r2SCAN meta-GGA predicts that Hf3TaN4 in Pm-3m, cubic has a Wulff shape elongation of 1, a Wulff shape flatness of 1, an area fraction of the dominant facet family in the Wulff shape of 71 %, an area-averaged γ of the equilibrium crystal shape (ECS) of 1.755 J m-2, a formation energy of a 5 nm nanoparticle of -1.481 eV atom⁻¹ and a sphericity of the equilibrium crystal shape of 0.89.